r2SCAN shifted to the HSE06 gap run on LiN3·H2O (P63/mcm) finished: direct absorption edge (α = 1 μm⁻¹) = 5.55 eV, computed E_onset − E_g = 0.54 eV, direct absorption edge (α = 10 μm⁻¹) = 5.60 eV, direct absorption coefficient at 589 nm = 0.00 per μm, photovoltaic efficiency limit of a 0.5 μm film from direct optical transitions = 0.0 %
r²SCAN run on PdTeSe (Pmn21) finished: mean atomic volume = 23.4 Å^3/atom
r²SCAN run on PdRhV2 (P4/mmm) finished: highest spin moment in any atom-centred sphere = 0.90 μ_B, mean spin-splitting energy over the uppermost 1 eV of the occupied bands = 0.077 eV, splitting between spin-up and spin-down bands averaged over the bottom 1 eV of empty states = 0.077 eV, highest degree of spin polarisation of an electric current = 9 %, energy by which the best altermagnetic configuration is favored over the best non-altermagnetic one = 2.2 meV per magnetic atom
r²SCAN run on PtAgSbO6 (P-31c) finished: computed SOC-corrected band gap = 0.00 eV
r²SCAN run on ZnNaRb2F6 (Fm-3m) finished: volume-normalized absorption cross section of a small nanosphere in water (400–700 nm) = 13 μm²/μm³, volume-normalized absorption cross section of a small nanosphere in water (700–1350 nm) = 6.9 μm²/μm³
r2SCAN+rVV10 run on LuCmTe3 (Cmcm) finished: number of 5s electrons per tellurium atom in filled states = 1.7, occupied Te 5s band center relative to the valence band maximum = -11.10 eV, number of 5p electrons per tellurium atom in filled states = 4.5, occupied Te 5p band center relative to the valence band maximum = -2.67 eV
r²SCAN run on YCoP (P63/mmc) finished: Re ε_r at 633 nm wavelength = -4.9, imaginary part of the dielectric function at 633 nm = 11
r2SCAN+rVV10 run on PbCdSnBr6 (P42nm) finished: mean atomic volume = 34.2 Å^3/atom
r2SCAN+rVV10 run on Cs2SrZn2S4 (C2/m) finished: E_hull = 16 meV/atom, crystal binding energy relative to isolated atoms = 3.62 eV per atom, mass per unit volume = 4.12 g/cm³
r²SCAN run on PdW3Ta4 (Pmmm) finished: mean net atomic charge of Ta from Bader analysis = 0.84 e, mean net atomic charge of W from Bader analysis = -0.72 e, mean net atomic charge of Pd from Bader analysis = -1.19 e
r2SCAN+rVV10 run on SrLaI2Br2 (C2/c) finished: mean atomic volume = 34.9 Å^3/atom
r2SCAN+rVV10 run on In2BaAs2 (R-3m) finished: V_zz(Ba) = -1.62 ×10²¹ V/m², EFG asymmetry parameter η at the Ba site = 0.00, unsigned quadrupole coupling constant (QCC) of Ba = 9.25 MHz, highest pure quadrupole resonance frequency of barium = 4.63 MHz, V_zz(In) = -10.1 ×10²¹ V/m², EFG asymmetry parameter η at the In site = 0.00